DFT results

At the HSE06 level, a sheet of BiSbS$_2$I$_2$ (Pmn2$_1$) (number of layers: 1) shows a VBM depth below vacuum of 6.17 eV. According to r²SCAN, the (100) facet of SnSi$_2$ (Imma) (H-passivated thin film, t = 8.1 Å) has a VBM depth below vacuum of 4.62 eV. According to PBE0@PBE, the (001) surface of cotunnite-type ZrO2 (Pnma) (6.5 Å film) has a VBM depth below vacuum of 8.22 eV. According to r²SCAN, the (11$\bar{2}$0) facet of SnGe$_2$SeTe$_2$ (P3m1) (slab thickness = 8.4 Å) has a VBM depth below vacuum of 4.99 eV. According to LDA, the (100) surface of θ-Al2O3 (C2/m) (22.9 Å film) has a VBM depth below vacuum of 7.11 eV. According to PBE+D3(BJ), the (10$\bar{1}$0) facet of MgKSb (P6$_3$mc) (slab thickness = 8.3 Å) has a VBM depth below vacuum of 2.63 eV. At the HSE06 level, a sheet of Ge$_4$H shows a VBM depth below vacuum of 4.65 eV. According to PBEsol, the (100) surface of GeSc2Te4 (I-4m2) (8.9 Å film) has a VBM depth below vacuum of 4.93 eV. At the optB88-vdW level, a sheet of MoSeTe (P3m1) (4 layers) (remark: doubtful: the smearing may have much effect on the result) shows a VBM depth below vacuum of 4.27 eV. At the PBE level, the (110) facet of chalcopyrite GaCuSe$_2$ (slab thickness = 4.0 Å) shows a VBM depth below vacuum of 5.55 eV. According to PBE, the (0001) facet of corundum-type In$_2$O$_3$ (R$\bar{3}$c) (slab thickness = 9.8 Å) has a VBM depth below vacuum of 6.38 eV. As measured, In2O3 (Ia-3) has an ionisation energy of 8.15 eV. At the PBE0@PBE level, a (110) film of CsCl (about 8 Å thick, with Tl for the outermost Cs) shows a VBM depth below vacuum of 7.28 eV.